Crystal & Space group & Functional & Computed minimum direct band gap [eV] \\
\hline
GaAl5P4Sb2 & Cm & GW (G0W0 from PBE) & 1.406 \\